Calculated properties

According to HSE06+D3(BJ)//r²SCAN+rVV10, Ta_2 adsorbed on pristine β-Si3N4(0001) (not reacted with the substrate) (remark: the same calculation in r2SCAN+rVV10 missed its lab check; an atom lies within the surface; the surface is metastable, as it has a lower form; the flat form isn't level) has a flat-lying to heaped or upright conversion energy of 0.25 eV.

According to PBEsol on HSE06 geometries, a Co(Hf) center in HfZrO4 (space group Pc) (polar orthorhombic phase, Hf and Zr in alternate (001) planes, charge 0, spin 5/2, about C1 symmetry, nucleus: O with 1 Hf at 2.02 Å, 1 Co at 2.09 Å and 1 Zr at 2.12 Å, 2.09 Å from the atom with the most spin) (remark: a lower, rearranged state exists) has an a_iso(¹⁷O) of -10.9 MHz, an electron–nuclear dipolar coupling constant T for ¹⁷O (A∥ = A_iso + 2T) of -3.83 MHz, a ¹⁷O C_Q of -2.60 MHz and a local spin population from Voronoi analysis of 0.160 electrons.

At the binary-encounter-Bethe (BEB) theory on Hartree-Fock orbitals with an ωB97M-V threshold level, gaseous SnH2(AsH3) (name: (arsine)dihydridotin) (remark: this method missed its lab check) shows a peak electron-impact total ionization cross section (TICS) of 10.9 Å².

According to RPBE, F diffusion along the coincidence interface of Rh(111) with Si-terminated 3C-SiC(111) (4:3 coincidence cell, rotation angle 30°, SiC strained by 0.7% and 0.7%) (remark: the same calculation in r2SCAN missed its lab check; an idealized interface) has an energy penalty for substitutional occupancy by F relative to its most stable state there of 0.00 eV, a ΔE(F_Rh–V_Rh) vs. the lowest-energy F configuration there of 0.22 eV and an energy difference between interstitial F and the most stable state of F there of 1.33 eV.

At the r²SCAN level, fluorine trapped by the nitrogen vacancy in tetragonal Ta4N3 (space group I4/mmm) (most favorable of the nonequivalent N sites, F surrounded by 5 Ta and 4 N, counting the cost of creating the vacancy, chemical potentials of F from gaseous F2 and of N from its elemental phase) (remark: not checked against measurements) shows an energy of solution ΔE_sol (ZPE not included) of 0.83 eV and an E_sol (with ZPE) of 0.86 eV.

According to r²SCAN + T-matrix and Boltzmann transport, interstitial Pt in zinc-blende InP (space group F-43m) (neutral, 1e20 defects/cm³) (remark: this method missed its lab check; rough, as an atom is too loosely held to be harmonic) has a mean defect scattering rate of 0.5 THz phonons of 13 ns⁻¹, a mean defect scattering rate of 1 THz phonons of 37 ns⁻¹, a mean defect scattering rate of 1.5 THz phonons of 100 ns⁻¹, a mean defect scattering rate of 2 THz phonons of 79 ns⁻¹ and a mean defect scattering rate of 3 THz phonons of 74 ns⁻¹.

According to rev-vdW-DF2 on r²SCAN+rVV10 geometries, the reaction Mg-O + NH3 → Mg-NH2 + H-O of one molecule with one Mg-O bond in CaMgSi2O6 (amorphous) (at the bond with the most stable TS found) (remark: barely checked against measurements; a learned potential made the glass; probably about 0.2 eV too low, to judge by coupled cluster on molecules; the search is unsure in glasses with a metal; not counting bonds whose product is barely a minimum) has an activation energy relative to the molecule's lowest-energy state next to the bond of 1.27 eV.

At the rev-vdW-DF2 level, SiHCl3* → SiHCl2* + Cl* on Si-terminated tetragonal WSi2(112) with 14.5 preadsorbed Si atoms/nm² (slab area 1.24 × 10⁻¹⁴ cm² per cell) (remark: this method missed its lab check on clean surfaces' barriers; the surface itself rearranges; an adsorbed state may be short-lived; the search may have missed a lower arrangement of the layer; the saddle is mainly another motion than the bond's breaking) shows a reverse activation barrier from the separately adsorbed products of 1.76 eV.

According to GGA-PBEsol, Mg randomly substituted for Al in cubic NiAl (space group Pm-3m) (defect-to-lattice-site ratio 11.8:100, corresponding to 24% of the aluminum positions) has an RMS atomic displacement from lattice sites of 0.07 Å and a maximum principal strain relative to the perfect crystal at equal volume, in any cell, ±2 percentage points of 0.3 %.

According to r²SCAN, an In atom (bonded to 4 O; 3.96 Å from the defect) at an O vacancy (charge +2; the missing O was bonded to 1 In, 1 Ga and 1 Zn; nearest metals Zn at 1.8 Å, In at 2.3 Å, Ga at 2.5 Å, Ga at 3.5 Å and In at 4.0 Å) in low-density amorphous InGaZnO4 (5.24 g/cm³) (remark: not checked against measurements; a learned potential made the glass; includes a lasting rearrangement of the glass; without the cell's charged background, about 0.2 eV higher per unit of positive charge; with the core hole its sign may differ) has an In 1s BE shift (initial state only) vs. mean In BE of the defect-free film of 0.51 eV and an In 1s binding energy shift in the initial-state approximation, relative to the same atom without the defect of 0.17 eV.

According to r²SCAN ΔSCF on r²SCAN+rVV10 geometries, a surface Co atom (bonded to 7 Si, and to Al of the adsorbate; 0.5 Å below the adsorbate-free surface's top heavy atom) beside reacted AlMeCl2 (split into AlCl2 (on Co) and CH3 (on Si)) on bare CoSi2(111) slab whose topmost trilayer is Si–Co–Si (at a coverage of 0.91/nm²) (remark: its lab check passed, but had no case like this; other products may be lower) has a Co 2p3/2 relative binding energy (substrate line set to zero) of -0.05 eV, an initial-state contribution to the substrate-referenced cobalt 2p3/2 binding-energy shift of 0.08 eV and a final-state relaxation term in BE(Co 2p3/2) − BE(substrate Co 2p3/2) of -0.13 eV.

At the HSE level, interstitial hydrogen near the Al2O3/Si(001) heterointerface (0.1 Å into the Si from interface 1, the upper (001) face of Si against Al2O3, bonded to 1 O at charge +1, bonded to 1 Si at charge -1) (remark: one site in one model; shallow levels aren't counted) shows a stable charge state at the Si VBM of 1 e and a stable charge q with the Fermi energy at the bottom of the Si conduction band of -1 e.

At the r²SCAN+rVV10 level, the band of the O-H stretch of hydrogen-bonded OH bonded to Si (the higher in wavenumber of 2 such; one mode per cell) at the reacting site before the step O-H* + O-Hf(OH)3* → (O)2Hf(OH)2* + H2O (earlier: HfCl4 binds at O-H and loses Cl as HCl, then H2O replaces the grafted group's Cl with OH, releasing HCl (three times)) on amorphous SiO2 surface model (OH coverage = 4.1 nm⁻²) (computational cell 1.5 nm² in area) (remark: such values missed their lab check in r2SCAN+rVV10; one small patch, and a learned potential made the glass; rough for a hydrogen-bonded group) shows a 0→1 transition wavenumber (Morse oscillator estimate) of 3323 1/cm.

At the HSE06//r²SCAN+rVV10 level, the fluorinated anatase TiO2 (101) surface bearing 5.2 terminal F/nm² and 5.2 bridging F/nm², after 3.4 O/nm² were each substituted by 2 F (periodic surface cell, 1.16 nm² in area) (remark: a rebuilt layer, which a real surface needn't reach) shows a valence band maximum of the slab's upper half relative to vacuum of -10.62 eV and a lowest unoccupied state in the upper half of the slab, referenced to the vacuum level of -6.61 eV.

At the G0W0@ωB97X-D3(BJ)//ωB97X-D3(BJ) level, gaseous C7F8 (name: octafluorotoluene) (remark: not checked against measurements) shows a binding energy of occupied level 14, counted from the highest, with levels of like energy grouped of 20.4 eV, a binding energy of occupied level 15, counted from the highest, with levels of like energy grouped of 20.7 eV, a binding energy of occupied level 16, counted from the highest, with levels of like energy grouped of 20.8 eV, a binding energy of occupied level 17, counted from the highest, with levels of like energy grouped of 22.5 eV, a binding energy of occupied level 18, counted from the highest, with levels of like energy grouped of 22.6 eV and a binding energy of occupied level 19, counted from the highest, with levels of like energy grouped of 24.0 eV.

According to r²SCAN, an O atom (bonded to 2 Ga and 1 Zn; 2.63 Å from the defect) at an O vacancy holding one H (charge -1; as H on metal; the missing O was bonded to 2 Ga and 1 Zn; nearest metals Ga at 1.4 Å, Ga at 2.0 Å, Zn at 2.0 Å, Ga at 3.3 Å and Ga at 3.5 Å) in amorphous gallium zinc oxide with an atomic Ga:Zn ratio of 1:1 (remark: such values missed their lab check; a learned potential made the glass; metals trap two of the electrons; includes a lasting rearrangement of the glass) has a ¹⁷O NMR quadrupolar coupling parameter C_Q of 5.65 MHz and a quadrupolar asymmetry of 0.15.

According to PW6B95-D3(BJ)//ωB97X-D3(BJ), the homogeneous gas reaction ScBr3 + GeH3 → ScBr2 + GeH3Br (abstraction route) (remark: the same calculation in ωB97M-V missed its lab check on transition metals' reaction enthalpies) has an enthalpy of reaction at 298 K of 72.5 kJ mol⁻¹.

According to rev-vdW-DF2, Rh in place of one Ru atom 2.3 Å below the stepped Ru(10-15) surface (remark: this method missed its lab check on pure metals) has a substitutional energy of Rh at the Ru site (μ_Rh and μ_Ru from the pure solids) of 0.11 eV and a segregation energy E_seg with respect to the same type of site at a depth of 3.9 Å (negative if this site is favoured) of 0.13 eV.

At the HSE06 (partly with r²SCAN force constants) + T-matrix and Boltzmann transport level, La on Ga's site in alpha-Ga2O3 (space group R-3c) (neutral, La relaxed off the site, averaged over directions) (remark: the same calculation in r2SCAN missed its lab check; the change in the bonds probably reaches beyond the atoms calculated) shows a lattice heat conductivity for 1 × 10¹⁷ defects per cubic centimetre at 300 K of 14.7 W m⁻¹ K⁻¹, a lattice component of the thermal conductivity at 300 K with 1 × 10¹⁸ defects per cm³ of 14.6 W m⁻¹ K⁻¹, a 300 K lattice thermal conductivity at a defect density of 1E19 cm-3 of 14.3 W m⁻¹ K⁻¹, a phonon thermal conductivity at 300 K and a defect density of 1 × 10²⁰ cm⁻³ of 12.1 W m⁻¹ K⁻¹ and a κ_ph (T = 300 K, n_def = 1 × 10²¹ cm⁻³) of 7.36 W m⁻¹ K⁻¹.

According to r²SCAN, Ga on Al's site next to Si on Al's site in wurtzite AlN (space group P63mc) (in its lowest form at each charge) (remark: not checked against measurements) has a relaxation volume in charge state +1 with the Fermi level at the valence band maximum of -1.3 Å³, a charge-state +1 relaxation volume, Fermi level pinned to the conduction band edge of 5.4 Å³, a strain derivative of the defect formation energy, dE_f/dε, for biaxial tension in the (001) plane, q = +1, E_F at the VBM of 144 meV/%, a rate of change of the formation energy with uniaxial-stress tensile strain along [100], q = +1, Fermi energy at the valence band edge, lowest value over orientations of 50 meV/% and a formation energy change per unit tensile strain under [100] uniaxial stress, highest value over orientations, q = +1, E_F at the valence band maximum of 52 meV/%.

At the G0W0@ωB97X-D3(BJ)//ωB97X-D3(BJ) level, gaseous NiCl2(py) (name: dichloro(pyridine)nickel) (remark: not checked against measurements) shows a binding energy of occupied level 31, counted from the highest, with levels of like energy grouped of 17.3 eV, a binding energy of occupied level 32, counted from the highest, with levels of like energy grouped of 18.9 eV, a binding energy of occupied level 33, counted from the highest, with levels of like energy grouped of 21.6 eV, a binding energy of occupied level 34, counted from the highest, with levels of like energy grouped of 23.6 eV, a binding energy of occupied level 35, counted from the highest, with levels of like energy grouped of 25.3 eV and a binding energy of occupied level 36, counted from the highest, with levels of like energy grouped of 26.4 eV.

According to LAK with a full core hole on r²SCAN geometries, an O atom (neighbours Zn at 1.98 Å (which has 4 O), Zn at 2.00 Å (4 O), In at 2.08 Å (5 O), In at 2.29 Å (6 O)) in amorphous indium zinc oxide with an atomic In:Zn ratio of 1:5 (non-defective cell, melt-quench realization 5, spectrum broadened by 1 eV, photon energies calibrated using the experimental ZnO peak) (remark: such values missed their lab check; a learned potential made the glass) has an O K-edge XANES onset energy at σ = 0.25 Mb of 531.69 eV, a centre of gravity of the oxygen K-edge X-ray absorption spectrum over 528–548 eV of 538.36 eV, an oxygen K-edge absorption peak energy (1st of 2 peaks) of 533.7 eV and an O K-edge XAS peak position (peak 2 of 2) of 537.1 eV.

At the HSE06 on r²SCAN geometries level, an O atom (bonded to 1 In, 1 Ga and 1 Zn; 3.16 Å from the defect) at an O vacancy (charge 0; the missing O was bonded to 2 In and 2 Zn; nearest metals Zn at 1.8 Å, In at 1.9 Å, Zn at 2.1 Å, In at 2.4 Å and Ga at 3.4 Å) in amorphous 4:2:3 indium-gallium-zinc oxide (remark: such values missed their lab check; a learned potential made the glass; the sign means little, as η is near 1) shows a ¹⁷O NMR quadrupolar coupling parameter C_Q of 5.03 MHz.

At the GGA-PBEsol level, Mg_3 cluster on the clean m-HfO2(-111) surface (not reacted with the substrate) (remark: the same calculation in r2SCAN+rVV10 missed its lab check) shows a flat-lying to heaped or upright conversion energy of 0.69 eV.